First-principles data

Compound  Space group  Method  Remark  Result
Sc2B2O  R-3m  r2SCAN  -  energy released on reaction with solid magnesium 0.00 eV per Mg atom; mass of Mg taken up in step 1 relative to initial sample mass 0.0 %
HoNi4Al  Cmmm, #65  r2SCAN  -  energy released on reaction with solid magnesium 0.15 eV per Mg atom; mass of Mg taken up in step 1 relative to initial sample mass 3.6 %
Mg2Ir2Be  P4/mbm, #127  r2SCAN  the crystal is unstable  energy released on reaction with solid magnesium 0.54 eV per Mg atom
YSc2Te3  P63/mmc, #194  r2SCAN+rVV10  the crystal is unstable  energy released on reaction with solid magnesium 0.11 eV per Mg atom